Computed values

compound  space group  functional  computed band gap [eV]  observed
Hg1 O3 Zn2  C2/c  r2SCAN+rVV10  1.1  -
monoclinic GaTe  -  DD-RSH-CAM with spin-orbit coupling  2.1  band gap = 1.66 eV (298 K)
O3 Si1 Zn1  R3c  r2SCAN  4.6  -
Ca1 Ge6 Se8 Sn1  Immm  r2SCAN+rVV10  0.0  -
Ag1 Cu1 I2  I$\bar{4}$2d  HSE06  2.4  -
Be1 C1 N2  Pnma  HSE06  3.3  -
Bi2Ni2S5  P3  r2SCAN+rVV10  0.0  -
Al3 B6 Fe8 Ni12  Fm$\bar{3}$m  r2SCAN  0.0  -